Formula, Space group, Case, Theory, Remark, Result
Ge-O bond-breaking step in wet etching of GeO₂ (modeled by the Ge(OGeH₃)₂(OH)-OGeH₃ cluster) by liquid water, -, "3 further explicit waters, in pure water, associative path", PBE0-D3(BJ)/SMD//B3LYP-D4, this method missed its lab check, "Gibbs free energy of the reactant complex relative to the separated reactants at 25 °C 6.1 kJ/mol; first transition-state Gibbs energy referenced to infinitely separated reactants (germanium–oxygen bond formation and 2 hydrogen transfers, 25 °C) 64.2 kJ/mol; free energy of intermediate 1 (adduct) at 25 °C with respect to the separated reactants 39.3 kJ/mol; second-intermediate free energy referenced to the free reactants (adduct, 25 °C) 38.5 kJ/mol; Gibbs free energy change ΔG on going from the separated reactants to the second TS (Ge–O scission) at 25 °C 37.9 kJ/mol; Gibbs free energy change from the separated reactants to the product complex at 25 °C 15.0 kJ/mol"
the reaction PF* → F* + P* on Rh(100), -, -, RPBE//rev-vdW-DF2, -, transition-state energy relative to the adsorbed reactant 1.42 eV
the gas-phase dissociative electron attachment e⁻ + Sn(hmds)(OH) → Sn(hmds) + OH⁻, -, hmds: bis(trimethylsilyl)amido, B2GP-PLYP-D3(BJ)//ωB97X-D3(BJ), not checked against measurements, "Eth (thermochemical, 0 K) 2.26 eV"
Sr₅Ti₄O₁₃ in the Ruddlesden-Popper structure with potassium on strontium sites and tantalum on titanium sites (2 K and 2 Ta in 2 formula units), -, "lowest arrangement found, stress-free, space group C2, the ideal Ruddlesden-Popper cell's axes a ≤ b", DFT-PBEsol, "not checked against measurements; the cell is polar, so this may be a frozen ferroelectric's response; includes local shifts around the defects", ionic polarization calculated from formal charges 3.4 μC cm⁻²
unmodified iridium (111), -, "ordered monolayer of the thiol C11H25NS (R-SH → RS* + ½ H2, R = 11-aminoundecyl), 3.93 molecules per nm², 1 per cell", optB88-vdW on rev-vdW-DF2 geometries, not checked against measurements; noisy by about 0.05 eV, bare-substrate work function 5.76 eV
amorphous Al₂O₃ (bare surface), -, "one impact of a neutral 35 eV Ar atom, incident along the normal, on a line that passes 0.79 Å from O 0.6 Å below the top and 0.88 Å from Al 1.2 Å below the top, slab at 0 K, at the moment of the greatest force on the projectile", DFT (r2SCAN), "not checked against measurements; one trajectory, not a mean; a learned potential made the glass", potential energy with respect to the substrate at rest and the projectile at infinite separation 17.59 eV
O-vacancy defect near the interface of an amorphous La₂O₃ film on amorphous SiO₂, -, "1.5 Å into the amorphous La2O3 from interface 2, total charge +1, reaction: H in the O vacancy → the vacancy + H on a nearby anion", hybrid DFT (HSE06), one path at one site in one model; a lower spin state wasn't relaxed; not checked against measurements, barrier for the forward reaction 2.59 eV; ETS − EFS 0.59 eV; reaction energy 2.01 eV
Ru at the Σ5 (310)[001] symmetric tilt grain boundary in bcc W, -, one solute atom per 0.79 nm², DFT (r2SCAN), not checked against measurements, "surface segregation energy from a substitutional site in bulk W, solute at its most stable site on either fracture surface (negative if bound) -1.74 eV"
pseudomorphic Al₀.₂₅Ga₀.₇₅As layer on a GaAs(001) substrate, -, Al atom (bonded to 4 As at 2.44 to 2.47 Å; 3.2 Å from the defect's centre; 3.5 Å into the Al0.25Ga0.75As from the interface) at interstitial H (charge +1; 5.6 Å into the Al0.25Ga0.75As from the interface) in a stack, PBEsol ΔSCF on HSE06 geometries, atoms' shifts narrowly missed their lab check; one small model of the interface; the alloy is an ordered stand-in; the frozen core made Al's shifts 12% off in test molecules, "change in the same atom's Al 2p binding energy on introducing the defect 0.25 eV; ΔEB^initial(Al 2p) vs. the same atom without the defect 0.25 eV; screening part of the defect-induced Al 2p core-level shift (same atom, with vs. without the defect) 0.00 eV"
a-InGaZnO (In:Ga:Zn = 3:1:1), -, "random atom, defect-free", r²SCAN ΔSCF, not checked against measurements; a learned potential made the glass, average O 1s BE shift for the 5 sites with 2 In and 2 Zn nearest neighbors (vs. the O mean in the defect-free film) -0.35 eV; mean O 1s binding energy of the 9 sites bound to 3 In minus that of all O atoms in the defect-free film -0.37 eV; average O 1s BE shift for the 9 sites with 3 In and 1 Ga nearest neighbors (vs. the O mean in the defect-free film) 0.30 eV; average O 1s BE shift for the 5 sites with 3 In and 1 Zn nearest neighbors (vs. the O mean in the defect-free film) -0.08 eV; mean O 1s binding energy of the 6 sites bound to 4 In minus that of all O atoms in the defect-free film 0.01 eV; mean Zn 2p binding energy of 16 sites minus that of all Zn atoms in the defect-free film 0.11 eV
"Ge(100)-(2×1), with one H on each dimer atom", -, "etch step (*Ge)GeCl3 → *GeCl + GeCl2(g) (GeCl2 leaving; once the site has reacted with 2 HCl), 1.28 nm² cell", HSE06-D3(BJ)//r²SCAN+rVV10, r2SCAN+rVV10 missed its lab check on barriers, "ΔE‡ 0.88 eV; overall activation energy (maximum energy rise from any state to any later state, desorption included) 1.30 eV"
wurtzite gallium nitride, P6₃mc, "substitutional iron on the gallium site neighboring substitutional phosphorus on the nitrogen site (FeGa–PN), charge +1, spin 2, about C3v symmetry, nucleus: Ga with 4 N at 1.94 to 1.99 Å, 4.76 Å from the atom with the most spin", hybrid DFT (HSE06), may be spin-contaminated, CQ(⁶⁹Ga) 11.5 MHz; quadrupole asymmetry parameter 0.00; atomic spin population (Voronoi partitioning) 0.002 electrons; atomic p spin population ρp (PAW sphere) 0.002 electrons
amorphous gallium-zinc oxide (1:2 Ga:Zn), -, "Zn atom (bonded to 4 O; 3.91 Å from the defect) at an O vacancy holding one H (charge +1; as H on metal; the missing O was bonded to 4 Zn; nearest metals Zn at 1.7 Å, Zn at 2.0 Å, Zn at 2.2 Å, Zn at 2.7 Å and Zn at 3.2 Å)", DFT (r2SCAN), "not checked against measurements; a learned potential made the glass; without the cell's charged background, about 0.2 eV higher per unit of positive charge; with the core hole its sign may differ", initial-state Zn 1s core-level binding energy shift relative to the Zn average in the defect-free film 0.06 eV; initial-state Zn 1s core-level binding energy shift relative to the same atom in the defect-free structure -0.03 eV
reaction of GeCl₂I₂ with HI to form GeClI₃ and HCl in the gas phase, -, -, transition-state theory with Eckart tunneling on PW6B95-D3(BJ)//ωB97X-D3(BJ), the same calculation in ωB97M-V missed its lab check on rates, "log10 k at 100 °C (high-pressure limit, k in cm³ molecule⁻¹ s⁻¹) -31.3; log10 k at 200 °C (high-pressure limit, k in cm³ molecule⁻¹ s⁻¹) -27.6; log10 k at 300 °C (high-pressure limit, k in cm³ molecule⁻¹ s⁻¹) -25.1; log10 k at 400 °C (high-pressure limit, k in cm³ molecule⁻¹ s⁻¹) -23.4"
V_O with added N near the a-HfO₂/a-In₂O₃ interface, -, 5.4 Å into the amorphous HfO2 from interface 1, TASK, one site in one model; shallow levels aren't counted; the passivant doesn't stay bonded at the defect; the defect moves or rebonds away from this site; a nearby site is lower; a lower state of another sort isn't counted; includes a wider rearrangement of the stack; a more oxidized form may be more stable, energetically favored charge state with the Fermi level at the top of the valence band of amorphous In₂O₃ 5 e
a shorted capacitor of polar (Pca21) Hf0.5Zr0.5O2 (001) between Mo(110) electrodes, -, "8 cation planes thick, ordered alloy, bcc Mo strained to fit the film, abrupt single-domain model, polarization counted from cubic fluorite, with 1/2 O removed and 1/2 F added for each outermost cation at its top interface, at the top electrode", PBEsol with a finer k-mesh on r²SCAN+rVV10 geometries, the same calculation in r2SCAN+rVV10 missed its lab check; includes any change in the interface's bonding, change in electron Schottky barrier height on polarization reversal (P away from minus toward the electrode) -0.14 eV
alpha-quartz SiO2, P3221, "S on O's site next to interstitial Li, net spin 0 μB at charge +1 and 1 μB at charge 0", hybrid DFT (HSE06), a lower electronic state was found; one charge is never the lowest (negative U); the pair isn't bound at some charges; one vibration describes it poorly; such values missed their lab check, "S (q = +1, from the q = 0 geometry) 92; effective phonon energy ħΩ in charge state +1, along the +1/0 configuration coordinate 49 meV; effective phonon energy ħΩ in charge state 0, along the +1/0 configuration coordinate 35 meV; free-to-bound emission linewidth at 0 K (hole capture in charge state 0) 0.60 eV"
Pt₂Al₃, P3̄m1, "suspended (101̄0)-oriented film, 2.99 nm in thickness,, 25 atomic layers, both faces Al-terminated", DFT (r2SCAN), this method missed its lab check on elements' work functions, Φ 3.95 eV
monoclinic zirconia, P2₁/c, "substitutional nitrogen on the oxygen site neighboring substitutional niobium on the zirconium site (NO–NbZr), in its lowest form at each charge", DD-r²SCAN, the pair may not be bound; not checked against measurements, "trace of the relaxation volume tensor for q = -2, EF at the VBM 6.7 Å^3; Ω_rel for q = -2 with EF at the conduction-band minimum 6.1 Å^3"
zero-bias MIM junction of FE ZrO₂(111) (Pca2_1) with Ru(0001) on both sides, -, "6 cation planes thick, hcp Ru strained to fit the film, abrupt single-domain model, polarization counted from cubic fluorite, with 1/2 H added for each outermost cation at its top interface, at the bottom electrode", PBEsol on r²SCAN+rVV10 geometries, the same calculation in r2SCAN+rVV10 missed its lab check; includes any change in the interface's bonding, change in electron Schottky barrier height on polarization reversal (P away from minus toward the electrode) -0.20 eV
zinc-blende indium arsenide, F4̄3m, "substitutional hydrogen on the arsenic site (HAs), neutral, H relaxed off the site, like an interstitial beside a vacancy", DFT-PBEsol, "from a small supercell, whose images affect the defect strongly; the host's gap nearly or wholly closes in this functional; rough, as a distortion around the defect is nearly unstable", k_stretch(H–In) for the 2 nearest In neighbouring H or its starting site 1.1 eV/Å²; stretching constant k(H–In) for the 3rd–4th nearest In among atoms neighboring H or its starting site 0.0 eV/Å²
"Nb_3 on TiN(111):NH, with NH in all sites of the next N layer", -, lowest flat-lying form, r²SCAN+rVV10, an idealized termination, "minimum Nb–Nb distance within the cluster 2.79 Å; closest contact with a surface N atom 2.06 Å; Bader net charge on the supported cluster (positive = electron-deficient) 2.81 e; cluster-projected net spin moment, Hirshfeld scheme 0.0 μ_B; cluster/support interaction energy with the isolated cluster kept at its adsorbed geometry (positive for attraction) 9.18 eV"
a-InGaZnO (In:Ga:Zn = 2:1:2), -, "O atom (neighbours Ga at 1.91 Å (which has 3 O), Ga at 1.98 Å (5 O), Zn at 2.03 Å (4 O), In at 2.29 Å (6 O); 2.97 Å from the defect) at an O vacancy (charge 0; the missing O was bonded to 1 In, 1 Ga and 1 Zn; nearest metals Ga at 1.6 Å, In at 1.6 Å, Zn at 2.0 Å, In at 3.3 Å and Zn at 3.4 Å), 1 eV broadening, energy scale calibrated to ZnO's measured peak", r²SCAN with a full core hole, such values missed their lab check; a learned potential made the glass, "X-ray absorption onset E_onset at the O K edge (0.25 Mb criterion) 532.10 eV; absorption-weighted mean photon energy ⟨E⟩ at the O K edge from 528 to 548 eV 538.95 eV; E_peak (O K-edge XAS, peak 1 of 2) 533.8 eV; O K-edge absorption peak energy (2nd of 2 peaks) 540.5 eV"
amorphous indium-gallium oxide (1:2 In:Ga), -, "O atom (bonded to 1 In and 2 Ga; 3.69 Å from the defect) at interstitial H (charge -1; as a hydroxyl; nearest metals In at 2.5 Å, In at 2.5 Å, In at 2.5 Å, Ga at 2.9 Å and Ga at 3.1 Å)", LAK on r²SCAN geometries, "such values missed their lab check; a learned potential made the glass; metals trap two of the electrons, and in HSE06 such forms are almost never as stable as charge +1; includes a lasting rearrangement of the glass; the sign means little, as η is near 1", electric quadrupole coupling constant C_Q of the O-17 nucleus -2.99 MHz